Simulation summary

formula	system	theory	net spin magnetization summed over all Al sites [electrons]	net spin magnetization summed over all Ge sites [electrons]	net spin magnetization summed over all O sites [electrons]	net spin magnetization summed over all Si sites [electrons]
alpha-quartz germania	Al_Ge-Si_Ge associate, charge +1, spin 1, about C1 symmetry	DD-PBE0 on HSE06 geometries	-0.02	-0.01	2.04	-0.01